orthorhombic Hg$_{3}$ZnSeTe$_{3}$ in #25, +2.4% biaxial strain in the (001) plane by r2SCAN (remark: without LO-TO splitting) => highest-frequency Γ mode without LO–TO splitting 173 cm-1
tetragonal Zr$_{2}$InZn in #123 by PET-OMAD-S (machine-learned potential) (remark: without LO-TO splitting) => highest-frequency Γ mode without LO–TO splitting 206 cm-1